Relaxed structures from a DFT study of Si2Cl6 adsorbed on hydroxylated β-Ga2O3(010), with 5.8 terminal OH and 5.8 bridging OH per nm²

They can include metastable forms and reference structures, such as a clean host or a free molecule. Learned potentials proposed many of the starting structures, and made any amorphous part.

A slab (Cl6Ga48H32O88Si2), relaxed in r2SCAN+rVV10 with the first 64 atoms held:
176
Lattice="11.595 0 0 -2.9132 11.8541 0 0 0 33" pbc="T T F"
H 0.086 2.013 5
H 5.877 2.017 5.003
H 3.481 5.823 5.08
H 9.279 5.826 5.08
H 0.776 6.104 5.14
H 6.575 6.106 5.142
H 3.143 9.469 5.338
H 8.938 9.467 5.337
O 2.661 6.245 5.365
O 8.458 6.245 5.366
O -0.102 5.953 5.536
O 5.697 5.956 5.538
O 2.764 10.25 5.752
O 8.56 10.249 5.751
O -0.211 1.915 5.909
O 5.583 1.913 5.912
H -0.789 7.461 6.334
H 5.008 7.463 6.335
H 4.661 0.448 6.402
H 10.461 0.448 6.402
H -1.98 11.414 6.382
H 3.818 11.414 6.382
H 4.384 3.201 6.571
H 10.173 3.206 6.567
Ga 0.117 4.928 7.009
Ga 5.914 4.929 7.009
Ga 2.827 6.977 6.999
Ga 8.624 6.977 7
O 1.466 0.061 7.066
O 7.263 0.061 7.067
O -1.32 7.886 7.054
O 4.476 7.888 7.054
O 1.3 11.826 7.138
O 7.098 11.827 7.137
O 1.547 3.789 7.156
O 7.344 3.789 7.156
O 4.306 3.982 7.152
O 10.102 3.982 7.155
O 1.374 8.075 7.207
O 7.172 8.075 7.207
Ga 1.709 9.922 7.244
Ga 7.506 9.922 7.244
Ga 1.116 1.959 7.26
Ga 6.912 1.959 7.261
Ga 2.921 4.041 8.534
Ga 8.717 4.042 8.535
Ga 4.236 1.048 8.644
Ga 10.034 1.049 8.644
O 2.686 2.036 8.598
O 8.483 2.036 8.598
O 0.06 5.902 8.586
O 5.857 5.903 8.587
O 2.857 5.961 8.554
O 8.654 5.961 8.554
Ga -0.029 7.827 8.558
Ga 5.768 7.827 8.558
O 0.17 9.835 8.603
O 5.967 9.835 8.604
Ga -1.381 10.825 8.586
Ga 4.416 10.825 8.587
O 2.834 9.941 8.747
O 8.632 9.941 8.747
O 0.025 1.931 8.768
O 5.823 1.93 8.769
O 4.151 3.971 10.046
O -1.286 7.881 10.042
O 4.506 7.884 10.04
O 1.536 3.848 10.131
O 7.343 3.847 10.133
O 9.941 3.987 10.072
Ga -0.044 4.846 10.08
Ga 5.769 4.825 10.056
Ga 2.898 7.013 10.058
Ga 8.702 7.002 10.069
O 1.331 8.02 10.139
O 7.13 8.008 10.135
O 10.078 0.042 10.185
O 4.274 0.057 10.195
Ga 1.318 1.87 10.225
Ga 7.132 1.874 10.219
Ga 1.548 10 10.216
Ga 7.351 9.989 10.214
O -1.404 11.819 10.158
O 4.395 11.814 10.156
Ga 2.968 4.047 11.54
O 8.579 2.052 11.639
Ga 8.79 4.044 11.62
O 0.039 5.901 11.588
O 5.836 5.888 11.559
O 2.801 5.959 11.566
O 8.607 5.968 11.588
Ga -0.116 7.828 11.569
Ga 5.685 7.806 11.556
O 0.097 9.82 11.649
O 5.894 9.783 11.644
Ga 4.354 1.073 11.74
Ga 10.15 1.055 11.732
O 0.164 1.93 11.749
O 5.969 1.935 11.746
O 2.772 2.073 11.679
O 8.519 9.919 11.739
Ga -1.478 10.819 11.716
Ga 4.33 10.8 11.703
O 2.707 9.946 11.751
O 4.254 4.046 13.02
Ga 5.882 4.835 13.045
O 4.399 7.797 13.016
O -1.402 7.871 13.018
O 10.01 4.056 13.109
Ga 0.01 4.9 13.122
Ga 2.775 6.978 13.087
Ga 8.624 6.973 13.115
O 1.245 7.975 13.143
Ga 7.25 1.877 13.233
O 1.586 3.911 13.172
O 7.433 3.897 13.16
O 7.048 7.941 13.167
Ga 7.258 9.939 13.234
Ga 1.447 9.989 13.242
O 4.374 11.807 13.248
O 7.182 11.847 13.23
O 4.28 0.075 13.284
Ga 1.402 1.898 13.273
O -1.415 11.838 13.268
O 8.652 2.083 14.533
Ga 3.09 4.047 14.462
Ga -0.303 7.871 14.544
Ga 5.492 7.854 14.522
O 5.869 2.042 14.636
O 2.823 5.91 14.619
O 5.964 5.897 14.632
O 0.115 5.997 14.613
O 0.055 9.709 14.591
O 5.832 9.68 14.589
O 0.065 1.937 14.673
O 2.828 2.231 14.685
Ga 8.922 3.955 14.732
O 8.596 5.96 14.691
O 2.749 9.894 14.748
O 8.554 9.894 14.744
Ga 10.058 0.974 14.806
Ga 4.272 1.09 14.848
Ga -1.394 10.812 14.82
Ga 4.399 10.814 14.812
H 6.91 5.847 14.938
H -0.09 2.767 15.188
H -0.32 5.479 15.341
H 3.341 6.439 15.309
H 6.287 2.401 15.444
H 9.119 6.481 15.379
H 2.219 10.325 15.463
H 8.018 10.315 15.465
H 5.142 4.963 15.562
O 10.497 4.039 15.813
O 4.443 4.359 15.999
O -1.381 7.546 16.018
O 4.353 7.455 15.962
O 4.495 0.024 16.286
H 3.922 8.225 16.349
O 7.348 11.783 16.264
O -1.18 11.564 16.434
O 4.572 11.561 16.432
H -1.72 8.319 16.479
Cl 7.479 3.891 16.625
H 0.934 0.156 16.738
H 10.265 4.003 16.747
H 0.708 11.735 16.693
H 6.48 11.661 16.686
H 6.649 0.051 16.771
Cl 7.109 7.338 17.378
Si 4.293 4.672 17.623
Cl 2.322 5.181 17.863
Si 5.65 6.42 18.498
Cl 4.591 2.931 18.614
Cl 4.402 7.878 19.195
Cl 6.607 5.606 20.101

A slab (Cl6Ga48H32O88Si2), relaxed in r2SCAN+rVV10 with the first 64 atoms held:
176
Lattice="11.595 0 0 -2.9132 11.8541 0 0 0 33" pbc="T T F"
H 0.086 2.013 5
H 5.877 2.017 5.003
H 3.481 5.823 5.08
H 9.279 5.826 5.08
H 0.776 6.104 5.14
H 6.575 6.106 5.142
H 3.143 9.469 5.338
H 8.938 9.467 5.337
O 2.661 6.245 5.365
O 8.458 6.245 5.366
O -0.102 5.953 5.536
O 5.697 5.956 5.538
O 2.764 10.25 5.752
O 8.56 10.249 5.751
O -0.211 1.915 5.909
O 5.583 1.913 5.912
H -0.789 7.461 6.334
H 5.008 7.463 6.335
H 4.661 0.448 6.402
H 10.461 0.448 6.402
H -1.98 11.414 6.382
H 3.818 11.414 6.382
H 4.384 3.201 6.571
H 10.173 3.206 6.567
Ga 0.117 4.928 7.009
Ga 5.914 4.929 7.009
Ga 2.827 6.977 6.999
Ga 8.624 6.977 7
O 1.466 0.061 7.066
O 7.263 0.061 7.067
O -1.32 7.886 7.054
O 4.476 7.888 7.054
O 1.3 11.826 7.138
O 7.098 11.827 7.137
O 1.547 3.789 7.156
O 7.344 3.789 7.156
O 4.306 3.982 7.152
O 10.102 3.982 7.155
O 1.374 8.075 7.207
O 7.172 8.075 7.207
Ga 1.709 9.922 7.244
Ga 7.506 9.922 7.244
Ga 1.116 1.959 7.26
Ga 6.912 1.959 7.261
Ga 2.921 4.041 8.534
Ga 8.717 4.042 8.535
Ga 4.236 1.048 8.644
Ga 10.034 1.049 8.644
O 2.686 2.036 8.598
O 8.483 2.036 8.598
O 0.06 5.902 8.586
O 5.857 5.903 8.587
O 2.857 5.961 8.554
O 8.654 5.961 8.554
Ga -0.029 7.827 8.558
Ga 5.768 7.827 8.558
O 0.17 9.835 8.603
O 5.967 9.835 8.604
Ga -1.381 10.825 8.586
Ga 4.416 10.825 8.587
O 2.834 9.941 8.747
O 8.632 9.941 8.747
O 0.025 1.931 8.768
O 5.823 1.93 8.769
O -1.288 7.883 10.041
O 4.51 7.878 10.043
O 1.545 3.851 10.138
O 7.335 3.853 10.13
O 4.142 3.983 10.075
O 9.944 3.986 10.054
Ga -0.031 4.837 10.074
Ga 5.754 4.84 10.07
Ga 2.901 7.001 10.068
Ga 8.701 7.009 10.061
O 1.33 8.006 10.13
O 7.13 8.011 10.141
O 4.284 0.046 10.188
O 10.07 0.051 10.19
Ga 1.331 1.878 10.22
Ga 7.121 1.875 10.218
Ga 1.548 9.987 10.209
Ga 7.347 9.996 10.214
O -1.4 11.817 10.153
O 4.388 11.82 10.152
O 2.781 2.06 11.649
O 8.569 2.067 11.646
Ga 2.986 4.049 11.618
Ga 8.768 4.056 11.562
O 0.035 5.89 11.585
O 5.829 5.886 11.586
O 2.814 5.969 11.587
O 8.597 5.973 11.581
Ga -0.111 7.808 11.563
Ga 5.684 7.814 11.564
O 0.099 9.797 11.636
O 5.899 9.8 11.641
Ga 4.35 1.056 11.734
Ga 10.154 1.075 11.73
O 0.178 1.926 11.747
O 5.949 1.96 11.748
O 2.716 9.906 11.732
O 8.506 9.943 11.746
Ga -1.471 10.802 11.7
Ga 4.32 10.79 11.688
O 10.04 4.034 13.024
O 4.412 7.849 13.024
O -1.41 7.857 13.009
O 4.194 4.053 13.147
Ga 5.813 4.829 13.082
Ga 0.052 4.874 13.11
Ga 2.806 6.99 13.109
Ga 8.601 6.995 13.098
O 1.236 7.946 13.141
O 4.314 0.012 13.245
Ga 1.455 1.869 13.241
Ga 7.223 1.884 13.221
O 1.608 3.905 13.172
O 7.412 3.913 13.172
O 7.049 7.981 13.175
Ga 1.447 9.946 13.224
Ga 7.252 9.999 13.24
O -1.402 11.805 13.248
O 4.378 11.818 13.215
O 10.089 0.064 13.262
O 2.885 2.124 14.542
Ga 8.958 3.983 14.535
Ga -0.314 7.846 14.537
Ga 5.515 7.894 14.523
O 0.081 1.98 14.636
O 8.586 2.136 14.595
O 5.982 5.923 14.622
O 0.065 5.959 14.613
O 2.896 5.981 14.645
O 0.052 9.68 14.593
O 5.84 9.739 14.591
O 5.92 1.969 14.713
Ga 2.957 4.024 14.687
O 8.534 5.948 14.676
O 2.768 9.848 14.724
Ga 4.293 1.024 14.815
Ga 10.057 1.073 14.831
O 8.543 9.929 14.753
Ga -1.382 10.811 14.813
Ga 4.38 10.828 14.779
H 6.948 5.905 14.871
H 0.36 2.515 15.404
H -0.308 5.477 15.387
H 3.363 6.481 15.36
H 9.107 6.46 15.351
H 2.219 10.248 15.442
H 6.48 1.702 15.467
H 8.013 10.357 15.469
H 5.166 5.032 15.561
O 10.108 4.106 15.957
O 4.545 4.365 16.015
O -1.461 7.516 15.97
O 4.598 7.513 16.078
O 10.233 0.013 16.281
O 1.574 11.79 16.251
O 4.421 11.791 16.309
H -1.843 8.291 16.391
O -1.17 11.547 16.435
H 4.232 8.282 16.526
Cl 1.643 3.921 16.581
H 0.698 11.679 16.665
H 3.557 11.753 16.748
H 6.458 11.755 16.711
H 0.961 0.154 16.757
H 9.733 4.227 16.833
Si 4.594 4.5 17.66
Cl 1.87 7.193 17.682
Cl 6.535 5.122 17.993
Cl 4.415 2.638 18.446
Si 3.146 6.016 18.77
Cl 4.345 7.3 19.816
Cl 2.036 4.953 20.102

A slab (Cl6Ga48H32O88Si2), relaxed in r2SCAN+rVV10 with the first 64 atoms held:
176
Lattice="11.595 0 0 -2.9132 11.8541 0 0 0 33" pbc="T T F"
H 0.086 2.013 5
H 5.877 2.017 5.003
H 3.481 5.823 5.08
H 9.279 5.826 5.08
H 0.776 6.104 5.14
H 6.575 6.106 5.142
H 3.143 9.469 5.338
H 8.938 9.467 5.337
O 2.661 6.245 5.365
O 8.458 6.245 5.366
O -0.102 5.953 5.536
O 5.697 5.956 5.538
O 2.764 10.25 5.752
O 8.56 10.249 5.751
O -0.211 1.915 5.909
O 5.583 1.913 5.912
H -0.789 7.461 6.334
H 5.008 7.463 6.335
H 4.661 0.448 6.402
H 10.461 0.448 6.402
H -1.98 11.414 6.382
H 3.818 11.414 6.382
H 4.384 3.201 6.571
H 10.173 3.206 6.567
Ga 0.117 4.928 7.009
Ga 5.914 4.929 7.009
Ga 2.827 6.977 6.999
Ga 8.624 6.977 7
O 1.466 0.061 7.066
O 7.263 0.061 7.067
O -1.32 7.886 7.054
O 4.476 7.888 7.054
O 1.3 11.826 7.138
O 7.098 11.827 7.137
O 1.547 3.789 7.156
O 7.344 3.789 7.156
O 4.306 3.982 7.152
O 10.102 3.982 7.155
O 1.374 8.075 7.207
O 7.172 8.075 7.207
Ga 1.709 9.922 7.244
Ga 7.506 9.922 7.244
Ga 1.116 1.959 7.26
Ga 6.912 1.959 7.261
Ga 2.921 4.041 8.534
Ga 8.717 4.042 8.535
Ga 4.236 1.048 8.644
Ga 10.034 1.049 8.644
O 2.686 2.036 8.598
O 8.483 2.036 8.598
O 0.06 5.902 8.586
O 5.857 5.903 8.587
O 2.857 5.961 8.554
O 8.654 5.961 8.554
Ga -0.029 7.827 8.558
Ga 5.768 7.827 8.558
O 0.17 9.835 8.603
O 5.967 9.835 8.604
Ga -1.381 10.825 8.586
Ga 4.416 10.825 8.587
O 2.834 9.941 8.747
O 8.632 9.941 8.747
O 0.025 1.931 8.768
O 5.823 1.93 8.769
O 4.516 7.881 10.044
O 1.54 3.855 10.128
O 7.335 3.854 10.133
O 4.147 3.988 10.057
O 9.944 3.99 10.054
Ga -0.037 4.854 10.089
Ga 5.759 4.853 10.089
Ga 2.905 7.016 10.059
Ga 8.704 7.011 10.064
O -1.277 7.882 10.069
O 7.132 8.008 10.131
O 4.389 11.818 10.15
O 4.269 0.033 10.179
O 10.071 0.048 10.187
Ga 1.326 1.876 10.209
Ga 7.124 1.874 10.217
O 1.326 8.013 10.154
Ga 1.544 9.979 10.194
Ga 7.343 9.989 10.206
O -1.396 11.814 10.155
O 2.777 2.057 11.64
O 8.555 2.052 11.641
Ga 2.977 4.063 11.572
Ga 8.762 4.055 11.565
O 0.049 5.888 11.619
O 5.849 5.896 11.603
O 2.814 5.984 11.577
O 8.642 5.983 11.587
Ga -0.13 7.805 11.626
Ga 5.693 7.81 11.576
O 5.904 9.802 11.629
Ga 4.341 1.054 11.71
Ga 10.137 1.067 11.727
O 0.156 1.932 11.722
O 5.946 1.923 11.742
O 0.099 9.803 11.691
O 2.725 9.926 11.703
O 8.512 9.926 11.724
Ga -1.483 10.805 11.704
Ga 4.338 10.803 11.695
O 4.258 4.032 13.038
O 10.031 3.964 13.011
O 4.398 7.863 13.015
O 1.616 3.888 13.127
Ga 0.031 4.829 13.125
Ga 2.799 7.014 13.091
Ga 8.639 7.005 13.114
O -1.327 7.837 13.138
O 4.293 0.016 13.244
Ga 1.415 1.917 13.202
Ga 7.197 1.89 13.226
O 7.379 3.898 13.156
Ga 5.848 4.923 13.163
O 7.047 7.941 13.157
O 1.234 7.994 13.227
Ga 1.496 9.957 13.174
Ga 7.248 9.958 13.225
O -1.404 11.85 13.232
O 4.369 11.816 13.237
O 10.121 0.043 13.264
Ga 3.148 4.009 14.546
Ga 8.908 3.992 14.526
O 5.884 9.736 14.541
O 0.062 2.044 14.635
O 8.565 2.14 14.581
O 2.801 2.156 14.6
O 2.733 5.901 14.562
O 8.523 5.88 14.582
Ga 5.479 7.88 14.563
O 8.634 9.827 14.58
O 2.79 9.894 14.636
O -0.049 5.795 14.696
O 5.769 5.971 14.699
Ga -0.24 7.731 14.741
O 0.025 9.849 14.718
Ga 4.244 1.051 14.766
Ga 10.037 1.075 14.803
O 5.883 1.934 14.754
Ga 4.428 10.791 14.789
Ga -1.536 10.953 14.825
H 8.801 9.027 15.14
H 2.281 6.288 15.337
H 8.935 6.366 15.336
H 2.772 9.143 15.265
H -0.57 5.285 15.387
H 5.213 5.474 15.373
H 6.424 1.572 15.49
H 0.556 1.961 15.47
H 0.558 10.071 15.508
O -1.807 7.823 15.818
O 4.165 4.383 16.038
O 9.905 4.284 16.057
O 4.458 8.136 16.057
O 7.335 0.013 16.25
O 4.046 0.054 16.276
O 10.196 0.375 16.444
O -1.649 11.79 16.399
H 4.162 7.354 16.53
Cl 1.248 7.802 16.52
H 10.139 3.52 16.592
H 4.514 3.646 16.552
H -2.594 11.77 16.665
H 9.317 0.117 16.76
H -1.598 7.864 16.757
H 3.96 11.45 16.986
Cl 1.167 2.983 17.612
Si 3.899 0.501 17.807
Cl 5.348 1.965 18.141
Si 1.985 1.47 18.757
Cl 1.443 10.747 18.978
Cl 0.535 0.185 19.371
Cl 2.664 2.394 20.455

A slab (Cl6Ga48H32O88Si2), relaxed in r2SCAN+rVV10 with the first 64 atoms held:
176
Lattice="11.595 0 0 -2.9132 11.8541 0 0 0 33" pbc="T T F"
H 0.086 2.013 5
H 5.877 2.017 5.003
H 3.481 5.823 5.08
H 9.279 5.826 5.08
H 0.776 6.104 5.14
H 6.575 6.106 5.142
H 3.143 9.469 5.338
H 8.938 9.467 5.337
O 2.661 6.245 5.365
O 8.458 6.245 5.366
O -0.102 5.953 5.536
O 5.697 5.956 5.538
O 2.764 10.25 5.752
O 8.56 10.249 5.751
O -0.211 1.915 5.909
O 5.583 1.913 5.912
H -0.789 7.461 6.334
H 5.008 7.463 6.335
H 4.661 0.448 6.402
H 10.461 0.448 6.402
H -1.98 11.414 6.382
H 3.818 11.414 6.382
H 4.384 3.201 6.571
H 10.173 3.206 6.567
Ga 0.117 4.928 7.009
Ga 5.914 4.929 7.009
Ga 2.827 6.977 6.999
Ga 8.624 6.977 7
O 1.466 0.061 7.066
O 7.263 0.061 7.067
O -1.32 7.886 7.054
O 4.476 7.888 7.054
O 1.3 11.826 7.138
O 7.098 11.827 7.137
O 1.547 3.789 7.156
O 7.344 3.789 7.156
O 4.306 3.982 7.152
O 10.102 3.982 7.155
O 1.374 8.075 7.207
O 7.172 8.075 7.207
Ga 1.709 9.922 7.244
Ga 7.506 9.922 7.244
Ga 1.116 1.959 7.26
Ga 6.912 1.959 7.261
Ga 2.921 4.041 8.534
Ga 8.717 4.042 8.535
Ga 4.236 1.048 8.644
Ga 10.034 1.049 8.644
O 2.686 2.036 8.598
O 8.483 2.036 8.598
O 0.06 5.902 8.586
O 5.857 5.903 8.587
O 2.857 5.961 8.554
O 8.654 5.961 8.554
Ga -0.029 7.827 8.558
Ga 5.768 7.827 8.558
O 0.17 9.835 8.603
O 5.967 9.835 8.604
Ga -1.381 10.825 8.586
Ga 4.416 10.825 8.587
O 2.834 9.941 8.747
O 8.632 9.941 8.747
O 0.025 1.931 8.768
O 5.823 1.93 8.769
O 4.148 3.977 10.047
O 4.512 7.89 10.041
O 7.332 3.842 10.133
O 1.54 3.856 10.123
O 9.94 3.985 10.051
Ga -0.041 4.844 10.075
Ga 5.758 4.834 10.061
Ga 2.897 7.021 10.055
Ga 8.712 6.992 10.088
O -1.28 7.877 10.071
O 1.331 8.02 10.134
O 7.141 8.008 10.147
O -1.408 11.826 10.139
O 10.082 0.039 10.188
O 4.262 0.053 10.203
Ga 1.326 1.879 10.214
Ga 7.121 1.861 10.225
Ga 1.543 9.994 10.205
Ga 7.355 9.986 10.216
O 4.409 11.808 10.157
O 8.565 2.044 11.647
Ga 8.767 4.031 11.563
Ga 2.963 4.06 11.551
O 0.05 5.901 11.576
O 5.882 5.908 11.556
O 2.843 5.978 11.569
O 8.64 5.963 11.618
Ga -0.113 7.817 11.624
Ga 5.697 7.815 11.551
O 0.095 9.804 11.642
Ga 10.144 1.066 11.724
O 5.946 1.888 11.738
O 0.146 1.957 11.721
O 2.768 2.069 11.659
O 5.914 9.784 11.664
O 8.526 9.919 11.748
O 2.716 9.956 11.725
Ga -1.47 10.811 11.672
Ga 4.341 10.801 11.705
Ga 4.324 1.044 11.777
O 10.07 4.002 13.01
O 4.264 4.053 12.988
O 4.478 7.807 13.037
O 1.599 3.918 13.138
O 7.395 3.857 13.127
Ga 0.056 4.919 13.108
Ga 5.873 4.877 13.056
Ga 2.85 6.997 13.095
O 1.283 7.933 13.13
O 1.462 0.024 13.177
Ga 1.385 1.945 13.225
Ga 8.7 6.935 13.187
O -1.318 7.805 13.157
Ga 1.47 9.95 13.214
O 4.248 0.029 13.334
O 10.103 0.028 13.253
Ga 7.139 1.874 13.263
O 7.149 7.951 13.267
Ga 7.303 9.963 13.257
O 4.368 11.809 13.263
Ga 8.984 3.932 14.508
Ga 3.22 4.022 14.519
O 0.102 9.714 14.532
O 5.706 1.967 14.603
O 8.526 2.125 14.618
O 2.763 2.234 14.619
O 2.843 5.885 14.59
O 5.949 5.896 14.624
Ga 5.578 7.869 14.553
O 5.931 9.74 14.592
O 2.861 9.797 14.575
O 0.038 1.909 14.699
O 8.525 5.792 14.694
O -0.02 5.907 14.669
Ga -0.138 7.848 14.731
Ga -1.279 10.852 14.691
Ga 9.984 1.01 14.811
O 8.657 10.03 14.782
Ga 4.431 10.753 14.777
Ga 4.077 0.975 14.932
H 7.566 5.854 14.932
H -0.077 2.711 15.251
H 5.772 2.668 15.271
H 5.389 5.431 15.31
H 2.569 9.239 15.33
H 8.816 9.187 15.257
H -0.481 5.365 15.359
H 2.583 6.37 15.406
O 10.303 3.939 15.853
O 4.497 4.101 15.905
O 2.337 0.091 15.982
O -1.593 7.983 16.02
H 1.803 0.89 16.085
O 4.684 7.658 16.11
O 9.775 0.199 16.403
Cl 1.526 7.836 16.439
H 7.267 11.178 16.403
O 4.218 11.468 16.438
H 5.901 0.103 16.589
O 4.845 0.396 16.573
H 7.975 0.024 16.719
H 4.831 8.361 16.748
H 10.019 4.1 16.758
H 4.185 4.406 16.762
H 1.366 11.603 17.014
Si -1.59 7.816 17.603
Cl 6.96 5.905 17.85
Cl 6.73 9.245 18.157
Cl -0.697 6.088 18.304
Si 7.892 7.594 18.553
Cl -0.8 9.438 18.585
Cl 8.039 7.425 20.576

A slab (Ga48H32O88), relaxed in r2SCAN+rVV10 with the first 64 atoms held:
168
Lattice="11.595 0 0 -2.9132 11.8541 0 0 0 29" pbc="T T F"
H 0.086 2.013 5
H 5.877 2.017 5.003
H 3.481 5.823 5.08
H 9.279 5.826 5.08
H 0.776 6.104 5.14
H 6.575 6.106 5.142
H 3.143 9.469 5.338
H 8.938 9.467 5.337
O 2.661 6.245 5.365
O 8.458 6.245 5.366
O -0.102 5.953 5.536
O 5.697 5.956 5.538
O 2.764 10.25 5.752
O 8.56 10.249 5.751
O -0.211 1.915 5.909
O 5.583 1.913 5.912
H -0.789 7.461 6.334
H 5.008 7.463 6.335
H 4.661 0.448 6.402
H 10.461 0.448 6.402
H -1.98 11.414 6.382
H 3.818 11.414 6.382
H 4.384 3.201 6.571
H 10.173 3.206 6.567
Ga 0.117 4.928 7.009
Ga 5.914 4.929 7.009
Ga 2.827 6.977 6.999
Ga 8.624 6.977 7
O 1.466 0.061 7.066
O 7.263 0.061 7.067
O -1.32 7.886 7.054
O 4.476 7.888 7.054
O 1.3 11.826 7.138
O 7.098 11.827 7.137
O 1.547 3.789 7.156
O 7.344 3.789 7.156
O 4.306 3.982 7.152
O 10.102 3.982 7.155
O 1.374 8.075 7.207
O 7.172 8.075 7.207
Ga 1.709 9.922 7.244
Ga 7.506 9.922 7.244
Ga 1.116 1.959 7.26
Ga 6.912 1.959 7.261
Ga 2.921 4.041 8.534
Ga 8.717 4.042 8.535
Ga 4.236 1.048 8.644
Ga 10.034 1.049 8.644
O 2.686 2.036 8.598
O 8.483 2.036 8.598
O 0.06 5.902 8.586
O 5.857 5.903 8.587
O 2.857 5.961 8.554
O 8.654 5.961 8.554
Ga -0.029 7.827 8.558
Ga 5.768 7.827 8.558
O 0.17 9.835 8.603
O 5.967 9.835 8.604
Ga -1.381 10.825 8.586
Ga 4.416 10.825 8.587
O 2.834 9.941 8.747
O 8.632 9.941 8.747
O 0.025 1.931 8.768
O 5.823 1.93 8.769
O 4.152 3.986 10.049
O 9.945 3.974 10.046
O 4.51 7.877 10.039
O 7.333 3.842 10.136
O 1.542 3.85 10.13
Ga -0.04 4.835 10.066
Ga 5.763 4.843 10.066
Ga 2.9 7.011 10.063
Ga 8.706 6.998 10.077
O -1.284 7.879 10.052
O 1.334 8.018 10.133
O 7.142 8.009 10.142
O -1.4 11.829 10.141
O 10.084 0.046 10.189
O 4.266 0.056 10.207
Ga 1.323 1.876 10.22
Ga 7.121 1.863 10.224
Ga 1.549 9.998 10.203
Ga 7.347 9.99 10.244
O 4.4 11.814 10.154
Ga 8.776 4.024 11.558
Ga 2.976 4.057 11.553
O 0.043 5.898 11.563
O 5.876 5.919 11.561
O 2.824 5.973 11.584
O 8.631 5.951 11.596
Ga -0.108 7.813 11.577
Ga 5.696 7.842 11.557
O 0.094 9.803 11.64
O 5.896 9.779 11.634
Ga 10.146 1.053 11.735
O 5.951 1.899 11.741
O 0.154 1.95 11.74
O 8.568 2.046 11.657
O 2.777 2.076 11.674
O 2.716 9.95 11.733
Ga -1.473 10.824 11.684
Ga 4.351 10.793 11.694
Ga 4.334 1.046 11.779
O 8.525 9.933 11.763
O 10.083 4.012 13.008
O 4.277 4.062 12.997
O 4.443 7.807 13.036
O 7.406 3.863 13.143
Ga 0.068 4.923 13.098
Ga 5.886 4.885 13.054
Ga 8.645 6.941 13.147
Ga 2.821 6.987 13.117
O -1.38 7.824 13.059
O 1.251 7.924 13.129
O 1.515 0.019 13.196
Ga 1.397 1.931 13.242
O 1.623 3.943 13.163
O 7.105 7.947 13.229
Ga 1.445 9.943 13.193
O 4.27 0.02 13.332
O 10.074 0.021 13.257
Ga 7.148 1.875 13.267
O 4.357 11.805 13.259
Ga 7.455 9.96 13.411
Ga 9 3.94 14.503
Ga 3.21 4.056 14.511
Ga 5.566 7.861 14.527
O 5.704 1.947 14.595
O 8.54 2.131 14.632
O 2.762 2.262 14.644
O 5.973 5.903 14.64
O 0.071 5.954 14.635
Ga -0.304 7.858 14.601
O 0.144 9.697 14.579
O 2.848 9.74 14.607
O 5.903 9.699 14.624
O 0.037 1.915 14.712
O 8.553 5.82 14.672
O 2.853 5.946 14.685
Ga -1.35 10.776 14.716
Ga 9.992 0.996 14.817
O 8.66 9.973 14.84
Ga 4.431 10.75 14.755
Ga 4.048 0.966 14.916
H 7.604 5.884 14.933
H 5.734 2.681 15.229
H -0.076 2.724 15.252
H 5.436 5.405 15.325
H -0.444 5.485 15.331
H 3.39 6.429 15.368
H 2.36 9.653 15.434
O 2.378 0.067 15.944
O 10.313 3.986 15.853
O 4.529 4.13 15.88
H 1.83 0.855 16.064
O 4.566 7.51 16.052
O -1.079 7.728 16.24
H 7.311 11.085 16.248
H -1.782 8.384 16.317
O 9.776 0.085 16.358
O 4.195 11.413 16.443
H 5.904 0.121 16.598
O 4.859 0.447 16.58
H 4.386 8.277 16.601
H 10.009 4.179 16.744
H 5.062 11.777 16.725
H 4.218 4.26 16.779
H 1.35 11.725 17.074
